Formula & Space group & System & Method & Remark & Result \\
\hline
tetragonal MnPt4Ni5 & No. 83 & (101) slab, t_film = 9.2 Å & HSE & - & vacuum work function 4.46 eV \\
rhombohedral Mo3S3I & No. 148 & neutral sulfur interstitial, 28-atom supercell, referenced to the pure elements & vdW-DF-C09 & doubtful: it includes the strain energy of another functional's geometry & E_form 1.45 eV \\
tetragonal CoNi4 & No. 87 & (001) slab, t_film = 5.2 Å & PET-OMat-S (machine-learned potential) & - & γ_surf 2.50 J m-2 \\
MoNiAu2 & P4mm & Ag substituting for Au (next to 8 Au and 4 Mo), 1 in 16 & rev-vdW-DF2 & doubtful: the cells may differ in a second way, such as a distortion that only some of them made, so their differences needn't come from the stated change & density of electronic states g(E) within roughly 0.4 eV on either side of the Fermi level 0.653 states/eV per atom \\
rhombohedral Ga7P4As2Sb & No. 160 & silicon dopant on a gallium site (site 3 of 7), 1 in every 21 substituted & GGA-PBEsol & doubtful: it relaxed to a cell whose proportions differ from the given one's by over 8% & substitution energy E_sub 1.35 eV \\
trigonal TiRhP & No. 157 & selenium dopant on a phosphorus site (next to 6 Rh and 3 Ti), 1 in every 9 substituted & GGA-PBEsol & - & substitution energy E_sub 1.49 eV \\
monoclinic N2SI2 & No. 14 & 2D sheet, 2 ML & r2SCAN+rVV10 & - & conduction band minimum below the vacuum level 3.85 eV \\
Ti3SiC & - & film, in (001) orientation,, approximately 12 Å thick, indexed in the ordered unit cell, with Hf on the outermost Ti sites & GGA-PBEsol & - & average nearest-neighbour interatomic distance 2.199 angstrom; distance between the outermost atomic planes 10.98 angstrom; distance from a substituent to the closest unsubstituted atom of the slab 2.138 angstrom \\